DFT results

compound & space group & system & method & result & experimental value \\
\hline
SrTiO3 & P4mm & - & GGA-PBEsol & lattice parameter along the a axis 3.894 angstrom; c 3.904 angstrom; D_calc 5.147 g/cm³; average nearest-neighbor distance 2.081 angstrom; mean nearest-neighbour (NN) distance of strontium for a coordination number of 12 2.756 angstrom & SrTiO3 (perovskite, Pm-3m): density = 5.12 g/cm³ (from unit-cell volume) \\
monoclinic ZrTiGe2Si2 & C2, no. 5 & - & GGA-PBEsol & lattice parameter along the a axis 5.017 angstrom; cell parameter along the b axis 8.575 angstrom; c 5.077 angstrom; D_calc 5.948 g/cm³; average nearest-neighbor distance 2.628 angstrom; β (conventional cell) 119.5 degrees & - \\
tetragonal ordered Zr0.5Ti0.5O2 & I-4m2, no. 119 & Nb_Ti defect, 1 in 5 & GGA-PBE & lattice parameter along the a axis 3.938 angstrom; c 10.25 angstrom; mean distance between the dopant and its 6 nearest neighbours 2.005 angstrom; change in average atomic volume 1.381 % & - \\
α-BeCl2 & Ibam, no. 72 & Se_Cl defect, 12.5% Se & r²SCAN+D3(BJ) & lattice parameter along the a axis 5.070 angstrom; cell parameter along the b axis 9.985 angstrom; c 5.227 angstrom; mean distance between the dopant and its 2 nearest neighbours 2.207 angstrom; change in average atomic volume 2.004 % & - \\